With HSE06-D3(BJ) on r2SCAN+rVV10 geometries, we obtain for a HfSSe (S-Hf-Se from the bottom) on HfSe₂ bilayer sliding from AbC AbC to AbC BcA stacking (sites lettered from the bottom, anions in capitals, strained to a common lattice) (remark: not checked against measurements) an electrostatic potential step change (top − bottom, in vacuum) of -46.0 mV and a half the magnitude of the change in 2D out-of-plane polarization on switching of 0.204 pC/m. Calculations on the reaction O-H* + GaCl3 → O-GaCl2* + HCl (first ligand exchange) on hydroxylated rutile SnO2(110), with 4.7 terminal OH and 4.7 bridging OH per nm² (1.29 nm² cell) with r2SCAN+rVV10 (remark: not checked against measurements; other bonds change too; sensitive to the slab's thickness) yield an energy of adsorption before reaction, with negative values for bound states of -1.86 eV. Calculations on an O atom (bonded to 1 Ga and 2 Zn; 3.75 Å from the defect) at an O vacancy holding one H (charge +1; as H on metal; the missing O was bonded to 1 Ga and 2 Zn; nearest metals Ga at 1.8 Å, Zn at 1.9 Å, Zn at 2.6 Å, Zn at 3.4 Å and Ga at 3.4 Å) in amorphous Ga-Zn oxide (Ga:Zn = 1:2) with HSE06 on r2SCAN geometries (remark: such values missed their lab check; a learned potential made the glass) yield a C_Q (e²qQ/h) of ¹⁷O of 5.03 MHz. Calculations on F₂ on unpassivated AlN(101̄0) (coverage 1.08 per nm², reacted: split into 2 × F (on Al), 1 F-F bond opened) with ωB97M-V//r2SCAN+rVV10 (remark: not checked against measurements) yield an adsorption energy with surface reaction, referenced to the gas-phase molecule (exothermic negative) of -7.01 eV. With harmonic transition-state theory on r2SCAN+rVV10//rev-vdW-DF2, we obtain for the reaction Ir(Me-amd)(CO)2* → Ir(CO)2* + Me-amd* on Ir(111) precovered with 7.4 Si per nm² (1.61 nm² cell, Me-amd: N,N'-dimethylacetamidinate) (remark: the same calculation in rev-vdW-DF2 missed its lab check on clean surfaces' barriers; the barrier may be far too high, as the path may not begin at the reactant's lowest pose; the path may rise further; only an estimate, as no saddle converged; may be too fast, as any rise to the separated fragments isn't counted) a log10 of the reactive sticking coefficient at 300 °C of 0.0. Calculations on the exchange reaction HfCl₄(g) + BBr₃(g) → HfBrCl₃(g) + BBr₂Cl(g) with transition-state theory with Eckart tunneling on PW6B95-D3(BJ)//ωB97X-D3(BJ) (remark: not checked against measurements) yield a log10 rate constant (cm3 molecule-1 s-1, 100 °C, high-P limit) of -16.0, a log10 rate constant (cm3 molecule-1 s-1, 200 °C, high-P limit) of -15.7, a log10 rate constant (cm3 molecule-1 s-1, 300 °C, high-P limit) of -15.6 and a log10 rate constant (cm3 molecule-1 s-1, 400 °C, high-P limit) of -15.5. Calculations on an O atom (bonded to 3 Ga and 1 Zn; 2.91 Å from the defect) at interstitial H (charge -1; as a hydroxyl; nearest metals Ga at 2.4 Å, Ga at 2.6 Å, Ga at 2.8 Å, Ga at 2.9 Å and Ga at 3.1 Å) in amorphous gallium zinc oxide with an atomic Ga:Zn ratio of 2:1 with r2SCAN (remark: such values missed their lab check; a learned potential made the glass; metals trap two of the electrons) yield a C_Q (e²qQ/h) of ¹⁷O of 5.05 MHz and a η (EFG) of 0.56. Calculations on a shorted metal-ferroelectric-metal structure of Pca2_1 ZrO₂(111) with Ru(0001) as top and bottom electrodes (6 cation planes thick, hcp Ru strained to fit the film, abrupt single-domain model, polarization counted from cubic fluorite, with 1/2 O added for each outermost cation at its top interface, polarized away from the top interface, at the interface that the polarization points toward) with r2SCAN+rVV10 (remark: not checked against measurements) yield a vertical distance between the outermost film cations and the electrode's surface plane of 2.82 angstrom, an intralayer buckling of the electrode's 1st layer of 0.16 angstrom, an electrode Bader charge (half nearest the interface) of -0.60 e/nm², a Bader atomic charge averaged over the film's outermost O atoms of -1.28 e and a maximum height of the film's O atoms above its outermost cation plane of 0.81 angstrom. Calculations on Cl adatom on Si-terminated RhSi(011) (MnP type, b < a < c setting) with 20.2 Rh nm⁻² preadsorbed (1.58 nm² cell) with RPBE//rev-vdW-DF2 (remark: the same calculation in rev-vdW-DF2 missed its lab check on clean surfaces) yield an adsorption energy, with more negative values meaning stronger binding of -3.27 eV and an adsorption energy relative to that on the clean surface (positive = destabilized) of 0.03 eV. Calculations on an Al–vacancy defect pair (Al_Ga–Va_N) in wurtzite gallium mononitride (net spin 1 μB at charge +2 and 0 μB at charge +1) with r2SCAN + one-dimensional multiphonon theory with HSE06 coupling (remark: one charge is never the lowest (negative U); the pair isn't bound at some charges; one charge would lose its carrier to a band; other routes probably dominate; such values missed their lab check badly, and real capture can be far faster) yield a direct multiphonon electron capture cross-section at 300 K, charge state +2 of 1.1e-19 cm². Calculations on a Ga atom (bonded to 5 O at 1.83 to 2.29 Å) in amorphous In-Ga oxide (In:Ga = 2:1) (defect-free, quenched sample 5) with r2SCAN with semicore states (remark: such values missed their lab check; a learned potential made the glass) yield a NQCC C_Q for Ga-71 of 16.2 MHz. Calculations on the gas-phase dissociative electron attachment e⁻ + V(NtBu)H3 → V(NtBu)H2 + H⁻ with B2GP-PLYP-D3(BJ)//ωB97X-D3(BJ) (remark: not checked against measurements; the double hybrid and the other functionals disagree; spin-contaminated) yield a thermochemical reaction threshold ΔE(0 K) of 2.48 eV. Calculations on N on O's site next to Sr on Hf's site in monoclinic HfO2 [P21/c] (charge +3, on the O site with 3 Hf at 2.04 to 2.14 Å, atom: O with 1 N at 1.27 Å, 2 Hf at 2.24 to 2.63 Å and 1 Sr at 2.40 Å, 1.3 Å from the defect) with r2SCAN ΔSCF (remark: such values missed their lab check; less sure, as charge may have moved towards the hole) yield an O 1s XPS chemical shift vs. the equivalent site in the defect-free crystal of 4.56 eV, an O 1s XPS chemical shift vs. the mean of all oxygen sites in the defect-free crystal of 4.31 eV and a screening contribution to the O 1s binding-energy shift with respect to the corresponding site in the pristine crystal of -0.18 eV. Calculations on a B–vacancy defect pair (B_Si–Va_N) in β-trisilicon tetranitride [P6₃/m] (on the N site with 3 Si neighbours at a mean 1.73 Å, net spin 1 μB at charge +1 and 0 μB at charge 0) with DD-r2SCAN (remark: one charge is never the lowest (negative U); such barriers missed their lab check, and real ones can be far lower) yield a Marcus barrier for electron capture in charge state +1 of 2.33 eV, a classical hole capture barrier at charge 0 from the configuration coordinate diagram of 0.00 eV and a hole capture barrier from Marcus theory (initial charge state 0) of 0.01 eV. With r2SCAN+rVV10, we obtain for polar orthorhombic (Pca21) ZrO2 with Mg on 3.12% of the cation sites, compensating vacancies on 1.56% of the O sites and uncompensated vacancies on 1.56% of the O sites (stress-free, one quasi-random Zr31MgO62 cell) an ECN(Mg) of 5.6, an average bond distance of Mg to its bonded neighbors of 2.108 angstrom, an ECN(Zr) of 6.6, an average bond distance of Zr to its bonded neighbors of 2.142 angstrom, an ECN(O) of 3.4 and an average bond distance of O to its bonded neighbors of 2.140 angstrom. Calculations on diffusion of the interstitial N along the coincidence interface of tetragonal MoSi2(110) with Si-terminated 3C-SiC(111) (matched at 4:9 surface cells, rotated by 0.1°, SiC strained by -2% and -2.3%) with RPBE (remark: the same calculation in r2SCAN missed its lab check; an idealized interface) yield an E_segr vs the same defect in bulk MoSi₂ (<0 = bound) of -4.20 eV. With HSE06+D3(BJ), we obtain for an O dangling bond (backed by three Hf) with added H near the interface of amorphous HfO2 on monolayer MoS2 (1.5 Å into the amorphous HfO2 from interface 2) (remark: one site in one model; the defect moves or rebonds away from this site; a lower structure may be missing; not checked against measurements) a binding energy (positive if bound) relative to interstitial H 5.4 Å into the amorphous HfO2 (Fermi level at the VBM of monolayer MoS2) of -0.77 eV. With r2SCAN on r2SCAN+rVV10 geometries, we obtain for a surface O atom (bonded to Si, and to Ge of the adsorbate; level with the adsorbate-free surface's top heavy atom; one of 2 alike) beside the adsorbed product of the step O-H* + O-GeCl3* → (O)2GeCl2* + HCl (earlier: GeCl4 binds at O-H and loses Cl as HCl) on SiO₂ (amorphous, 4.1 surface OH per nm²) (coverage 0.69 per nm²) (remark: one small patch, and a learned potential made the glass; the surface is metastable, as it has a lower form; the product may have lower forms) a net Bader charge of the oxygen atom in the ground state of -1.43 e, a final-state partial charge on O from Bader analysis, including the charge of the core hole of -0.81 e and a spread of the O 1s initial-state shifts across like atoms (highest minus lowest) of 0.07 eV. Calculations on polar orthorhombic (Pca21) Hf0.5Zr0.5O2 with Mg on 6.25% of the cation sites and compensating vacancies on 3.12% of the O sites (clamped to the polar phase's (001) plane at +2% biaxial strain, in its own lowest orientation, one quasi-random Hf15Zr15Mg2O62 cell) with HSE06 on r2SCAN+rVV10 geometries (remark: not checked against measurements) yield a computed energy band gap (counting any defect levels) of 5.34 eV. With HSE06, we obtain for a C dangling bond (three Si back bonds) near the interface of SiO₂ with the polar faces of 4H-SiC (0.8 Å into the 4H-SiC from interface 2, the C face, (000-1), of 4H-SiC against SiO2, total charge +1, reaction: among the atoms of C-H + H in a bond of the channel, a step that breaks C-H and Si-H and forms C-H and C-Si) (remark: one path at one site in one model; the products have a lower arrangement; this method missed its lab check) a reaction energy to the final state, referenced to neutral DB + free H₂ molecule + h⁺ at E_V of 4H-SiC of -1.97 eV. With HISS, we obtain for an O vacancy with added H near the interface of amorphous HfO2 on amorphous SiO2 (5.5 Å into the amorphous HfO2 from interface 1) (remark: one site in one model; a metastable level in HSE06; the passivant doesn't stay bonded at the defect; the same calculation in HSE06 missed its lab check) a +3/+2 trap level above the valence band edge of amorphous HfO₂ of 4.51 eV and a +2/+1 trap level above the valence band edge of amorphous HfO₂ of 2.40 eV. Calculations on HfO₂ (polar orthorhombic Pca2₁) doped with Y on 6.25% of the cation sublattice and charge-balanced by vacancies on 1.56% of O sites (clamped to the polar phase's (001) plane at +3% biaxial strain, in its own lowest orientation, one quasi-random Hf30Y2O63 cell) with PBEsol (remark: not checked against measurements) yield an energy referenced to the polar Pca21 film of -24.9 meV per formula unit. With RPBE, we obtain for Ge at the coincidence interface of Cu(111) with Si-terminated 3C-SiC(111) (one solute atom per 0.72 nm², matched at 13:9 surface cells, rotated by 13.9°, SiC strained by -1.4% and -1.4%) (remark: not checked against measurements; an idealized interface, with no sites tried inside the SiC) an impurity segregation energy from substitutional solution in bulk copper, energetically most favourable site (negative if bound) of -0.38 eV. Calculations on the reaction Ga* + 3 F* + 3 CH3OH(g) → Ga(OCH3)3(g) + 3 HF(g) at the added Ga atom (originally bonded to 6 F) on GaF3(01-12) with one added GaF3 unit (2.01 nm² cell) with ωB97M-V//r2SCAN+rVV10 (remark: r2SCAN+rVV10 missed its lab check on which materials etch) yield a ΔE_overall per atom removed of 3.59 eV. Calculations on an interstitial Cl atom beneath the θ-CuAl₂(001) surface with Al termination (1.4 Cl atoms/nm², most stable site 2.15 to 5 Å deep) with r2SCAN+rVV10 on rescaled rev-vdW-DF2 geometries (remark: the same calculation in rev-vdW-DF2 missed its lab check on pure metals; metastable, as a structure with a displaced host atom lies lower) yield a Cl absorption energy relative to gas-phase HCl − ½ H₂ (negative = exothermic) of 2.70 eV and an energy relative to the adsorbed state Cl* of 4.30 eV. With RPBE//rev-vdW-DF2, we obtain for the reaction Si2Cl6* → 2 SiCl3* on Si-terminated PtSi(011) (axes b < a < c) precovered with 5.7 Cl per nm² (1.58 nm² cell) (remark: the layer rearranges into a higher form than its reference, and a lower one may exist; a lower path, on which other bonds change too, may exist) a transition-state energy relative to the gas-phase reactant of 6.55 eV. Calculations on HCOOH* dissociation to CHOH* and O* on the Rh(211) surface with 1.7 preadsorbed EtCp ligands per nm² (1.78 nm² cell) with harmonic transition-state theory on optB88-vdW//rev-vdW-DF2 (remark: the same calculation in rev-vdW-DF2 missed its lab check on clean surfaces' barriers; any barrier to entering the layer is left out) yield a log10 γ (reaction probability per gas-phase collision with the surface, no blocking by the layer, 300 °C) of -2.7. With r2SCAN on r2SCAN+rVV10 geometries, we obtain for a surface O atom (bonded to 4 Ga; 1.6 Å below the adsorbate-free surface's top heavy atom) beside reacted AlMe3 (split into C2H6Al (on Ga and O) and CH3 (on Ga)) on bare (010)-oriented β-Ga₂O₃ surface (coverage 0.73 per nm²) (remark: the surface is metastable, as it has a lower form; other products may be lower) a net Bader charge of the oxygen atom in the ground state of -1.30 e and a final-state partial charge on O from Bader analysis, including the charge of the core hole of -0.81 e. Calculations on a Ga atom (bonded to 4 O; 3.13 Å from the defect) at an O vacancy holding one H (charge -1; as H on metal; the missing O was bonded to 1 Ga and 3 Zn; nearest metals Ga at 1.8 Å, Zn at 2.6 Å, Zn at 2.6 Å, Zn at 2.7 Å and Ga at 2.8 Å) in amorphous gallium zinc oxide with an atomic Ga:Zn ratio of 1:1 with HSE06 on r2SCAN geometries (remark: such values missed their lab check; a learned potential made the glass; metals trap two of the electrons; includes a lasting rearrangement of the glass) yield a NQCC C_Q for Ga-71 of 14.8 MHz. With r2SCAN+rVV10, we obtain for anatase TiO2 with 1 Pb for Ti and 2 Ta for Ti in 16 formula units (lowest arrangement found, stress-free, space group P1) (remark: not checked against measurements) an average length of the bonds to titanium of 1.933 angstrom, an effective co-ordination number of titanium of 5.5, an average length of the bonds to tantalum of 1.974 angstrom, an effective co-ordination number of tantalum of 5.9, an average length of the bonds to lead of 2.417 angstrom and an effective co-ordination number of lead of 6. With DD-RSH-CAM, we obtain for the Ta interstitial in ordered GeSe₀.₂₅S₀.₇₅ [P1̄] (an ordered alloy) (remark: a lower state may be missing; this method missed its lab check on levels) a 0–0 transition energy for hole capture starting from charge state +2 of 0.86 eV, a reorganisation energy λ for hole capture by a centre of charge +2 of 0.26 eV, a mean energy of the phonons coupled to hole capture by a centre of charge +2 of 26 meV, a lower bound on the HR factor for hole capture at charge +2 of 10.2, a classical hole capture barrier from the configuration coordinate diagram (initial charge +2) of 0.34 eV and a luminescence band maximum for radiative capture of a hole by the defect with charge +2 of 0.60 eV. With r2SCAN with HSE06 band edges, we obtain for interstitial Ti in MgZn3Se4 [P-43m] (an ordered alloy) (remark: a lower state may be missing; less sure for a partly filled d or f shell; a charge may not be stable; an unsure finite-size correction; the host's gap may be too narrow) a (+3/+4) transition level above the valence band of 0.26 eV and a (+3/+4) transition level below the conduction band of 2.38 eV.